{"formula": "In-Ga-Zn oxide (amorphous, 5:1:3 metal atomic ratio)", "case": "Zn atom (bonded to 3 O and 1 H; to 4 O without the defect; 1.73 Å from the defect) at an O vacancy holding one H (charge +1; as H on metal; the missing O was bonded to 2 In and 2 Zn; nearest metals Zn at 1.9 Å, Zn at 2.0 Å, In at 2.2 Å, In at 2.4 Å and Ga at 3.3 Å)", "xc": "DFT-r2SCAN", "remark": "not checked against measurements; a learned potential made the glass; without the cell's charged background, about 0.2 eV higher per unit of positive charge; with the core hole its sign may differ", "Zn 1s binding energy shift in the initial-state approximation, relative to the Zn mean in the pristine film [eV]": 0.68, "ΔEB(Zn 1s, initial state) with respect to the same site in the defect-free cell [eV]": 0.47}
{"formula": "low-density amorphous InGaZnO4 (5.24 g/cm³)", "case": "Zn atom (bonded to 4 O; 1.80 Å from the defect) at an O vacancy (charge +2; the missing O was bonded to 1 In, 1 Ga and 1 Zn; nearest metals Zn at 1.8 Å, In at 2.3 Å, Ga at 2.5 Å, Ga at 3.5 Å and In at 4.0 Å)", "xc": "DFT-r2SCAN", "remark": "not checked against measurements; a learned potential made the glass; includes a lasting rearrangement of the glass; without the cell's charged background, about 0.2 eV higher per unit of positive charge; with the core hole its sign may differ", "Zn 1s binding energy shift in the initial-state approximation, relative to the Zn mean in the pristine film [eV]": 0.50, "ΔEB(Zn 1s, initial state) with respect to the same site in the defect-free cell [eV]": -0.15}
{"formula": "amorphous In-Ga-Zn oxide (In:Ga:Zn = 2:1:2)", "case": "Zn atom (bonded to 3 O; to 4 O without the defect; 1.54 Å from the defect) at an O vacancy with one H 2.2 Å away (charge -1; as H on metal; the missing O was bonded to 1 In and 3 Zn; the metals nearest to the vacant site are Zn at 1.5 Å, In at 1.9 Å, Zn at 2.4 Å, Zn at 2.5 Å and Zn at 3.7 Å)", "xc": "DFT-r2SCAN", "remark": "not checked against measurements; a learned potential made the glass; metals trap two of the electrons, and in HSE06 such forms are almost never as stable as charge +1; without the cell's charged background, about 0.2 eV higher per unit of positive charge; with the core hole its sign may differ", "Zn 1s binding energy shift in the initial-state approximation, relative to the Zn mean in the pristine film [eV]": 0.82, "ΔEB(Zn 1s, initial state) with respect to the same site in the defect-free cell [eV]": 0.85}
{"formula": "amorphous indium zinc oxide with an atomic In:Zn ratio of 1:3", "case": "Zn atom (bonded to 3 O; 3.94 Å from the defect) at an O vacancy holding one H (charge +1; as H on metal; the missing O was bonded to 1 In and 3 Zn; nearest metals Zn at 1.8 Å, In at 2.1 Å, Zn at 2.5 Å, Zn at 2.6 Å and Zn at 2.9 Å)", "xc": "DFT-r2SCAN", "remark": "not checked against measurements; a learned potential made the glass; without the cell's charged background, about 0.2 eV higher per unit of positive charge; with the core hole its sign may differ", "Zn 1s binding energy shift in the initial-state approximation, relative to the Zn mean in the pristine film [eV]": 1.04, "ΔEB(Zn 1s, initial state) with respect to the same site in the defect-free cell [eV]": 0.12}
{"formula": "amorphous gallium zinc oxide with an atomic Ga:Zn ratio of 1:5", "case": "Zn atom (bonded to 4 O; 3.33 Å from the defect) at an O vacancy holding one H (charge -1; as H on metal; the missing O was bonded to 1 Ga and 2 Zn; nearest metals Ga at 1.5 Å, Zn at 1.5 Å, Zn at 1.9 Å, Zn at 3.1 Å and Zn at 3.2 Å)", "xc": "DFT-r2SCAN", "remark": "not checked against measurements; a learned potential made the glass; it may ionize in a larger cell; metals trap two of the electrons, and in HSE06 such forms are almost never as stable as charge +1; without the cell's charged background, about 0.2 eV higher per unit of positive charge; with the core hole its sign may differ", "Zn 1s binding energy shift in the initial-state approximation, relative to the Zn mean in the pristine film [eV]": 0.19, "ΔEB(Zn 1s, initial state) with respect to the same site in the defect-free cell [eV]": 0.22}
{"formula": "amorphous In-Ga-Zn oxide (In:Ga:Zn = 1:4:1)", "case": "Zn atom (bonded to 4 O; 2.94 Å from the defect) at an O vacancy holding two H (charge 0; as two H on metals; the missing O was bonded to 1 In, 1 Ga and 1 Zn; nearest metals Zn at 2.1 Å, Ga at 2.2 Å, In at 2.6 Å, Ga at 2.8 Å and Zn at 3.1 Å)", "xc": "DFT-r2SCAN", "remark": "not checked against measurements; a learned potential made the glass; with the core hole its sign may differ", "Zn 1s binding energy shift in the initial-state approximation, relative to the Zn mean in the pristine film [eV]": 0.19, "ΔEB(Zn 1s, initial state) with respect to the same site in the defect-free cell [eV]": 0.17}
{"formula": "In-Ga-Zn oxide (amorphous, 2:1:3 metal atomic ratio)", "case": "Zn atom (bonded to 4 O; 3.13 Å from the defect) at an O vacancy holding two H (charge 0; as two H on metals; the missing O was bonded to 3 In and 1 Zn; nearest metals In at 2.0 Å, In at 2.1 Å, Zn at 2.5 Å, In at 2.6 Å and Zn at 3.2 Å)", "xc": "DFT-r2SCAN", "remark": "not checked against measurements; a learned potential made the glass; with the core hole its sign may differ", "Zn 1s binding energy shift in the initial-state approximation, relative to the Zn mean in the pristine film [eV]": -0.04, "ΔEB(Zn 1s, initial state) with respect to the same site in the defect-free cell [eV]": 0.16}
{"formula": "amorphous indium zinc oxide with an atomic In:Zn ratio of 1:2", "case": "Zn atom (bonded to 4 O; 3.53 Å from the defect) at interstitial H (charge -1; as H on metal; nearest metals Zn at 1.8 Å, In at 2.0 Å, Zn at 2.8 Å, Zn at 3.0 Å and In at 3.0 Å)", "xc": "DFT-r2SCAN", "remark": "not checked against measurements; a learned potential made the glass; usually not the lowest form at this charge; without the cell's charged background, about 0.2 eV higher per unit of positive charge; with the core hole its sign may differ", "Zn 1s binding energy shift in the initial-state approximation, relative to the Zn mean in the pristine film [eV]": 0.11, "ΔEB(Zn 1s, initial state) with respect to the same site in the defect-free cell [eV]": -0.05}